Computed values

Crystal	Case	Method	Remark	Spin magnetic moment in the +1 charge state [Bohr magnetons]
monoclinic HfO2	H_i-Mg_Hf	HSE06	the host may rearrange around Mg_Hf–H_i(+1)	0